{"compound": "Ca2Ag3Ga", "space_group": "R-3m, #166", "method": "HSE06", "remark": "without LO-TO splitting", "highest zone-center phonon frequency [cm-1]": 191}
{"compound": "In4NP2Sb", "space_group": "P3m1", "system": "P3m1 order with 40% unlike pairs", "method": "r²SCAN", "volume [Å³/atom]": 25.1}